Calculated properties

formula, space group, case, functional, remark, hole conductivity effective mass (directional harmonic mean) [m₀]
C26H18Se2, P-1, at 1 GPa, LDA, doubtful, 3.541